Within r2SCAN, an O vacancy near the interface of HfO₂/SiO₂ on the Si(001) substrate (0.1 Å into the amorphous SiO2 from interface 2, the first interface of SiO2 with HfO2, at a site bonded to 2 Hf + 1 Si, Fermi level at the VBM of Si, against O2 molecules) (remark: one site in one model; not checked against measurements) is found to have a formation energy, charge state 0 of 5.77 eV.